Simulation summary

Crystal  Symmetry  System  Functional  Remark  Surface formation energy [J m-2]
(100)-oriented epsilon1-copper germanide surface  -  -  PBEsol  -  1.17
(041)-oriented In2NiCa surface  #63  no spin  r²SCAN  -  0.92
(110)-oriented Ta2AlO6 surface  #136  -  r²SCAN  -  0.91
Cd2Ge2SbP3  C2  (001) surface  r2SCAN+rVV10  may be polar  0.80
(100)-oriented A15 PtNb3 surface  -  -  PBEsol  -  2.65
(121)-oriented ordered Mg0.5Zn0.5GeP2 surface  #82  -  r²SCAN  -  0.91
(102)-oriented G-lanthanum disilicate surface  #14  -  r²SCAN  -  1.03
(001)-oriented HgCu2GeSeS3 surface  #8  -  r²SCAN  -  0.35
TiNb2  Cmcm  (010) surface  PBEsol  -  2.11
HfPtZn  Pnma  (100) surface  r²SCAN  -  1.78
(111)-oriented AlFe6Ge surface  #123  -  r²SCAN  -  2.07
(110)-oriented ZnCu2SiTe4 surface  #82  -  r2SCAN+rVV10  may be polar  0.55
(100)-oriented ordered ZnSnAs1.5P0.5 surface  #5  -  r2SCAN+rVV10  -  0.88
Fe5Co6Ge  Immm  (123) surface  r²SCAN  -  2.44
(20-1)-oriented GeVTe6 surface  #12  -  r2SCAN+rVV10  -  0.19
(01-12)-oriented NbTaMgBa3O9 surface  #156  -  r²SCAN  -  1.00
(0001)-oriented Y5Ge3N surface  #193  -  r2SCAN+rVV10  -  1.48
SnIr2O6  C2/m  (001) surface  r2SCAN+rVV10  may be polar  1.43
(20-21)-oriented Zr3SiN2 surface  #194  -  r²SCAN  -  1.73
(010)-oriented V9Te8 surface  #1  -  r²SCAN  -  0.28
(11-1)-oriented Ga8FeSi7O28 surface  #1  -  r²SCAN  may be polar  1.13
(100)-oriented Bi3Y12PO28 surface  #12  -  r²SCAN  -  0.99
(0001)-oriented Pd17Ba2 surface  #166  -  r²SCAN  -  1.37
(041)-oriented Cu2La2Ge3 surface  #63  -  r²SCAN  -  1.12